Calculated properties

[ωB97M-V//r²SCAN+rVV10] F-covered monoclinic HfO2(-111), 18.3 F atoms/nm², reaction Hf(THF)* + 4 F* → Hf vacancy + HfF4(THF)(g) at a top Hf atom (originally bonded to 6 F; already out on the surface, 6.3 Å from its lattice site), in a rebuilt form of the surface, 1.31 nm² cell (remark: not checked against measurements; a state may be metastable; the surface has many rebuilt forms, and lower ones may exist; the surface is metastable, as it has a lower form): energy required for desorption of the etch product = 3.18 eV